Calculated properties

formula, symmetry, system, functional, remark, transition level above the valence band top at a hydrostatic volume change of +1.5% (+1/0) [eV], transition level above the valence band top at +2% biaxial strain in the (001) plane (+1/0) [eV]
HZO, Pc, "La incorporated on the Hf sublattice adjacent to W incorporated on the Hf sublattice, alloy with ordered site occupancies, energetically preferred defect structure taken separately for each charge", hybrid DFT (HSE06), the supercell may bias an open shell's anisotropy; it may have changed its form; not checked against measurements, 3.281, 3.455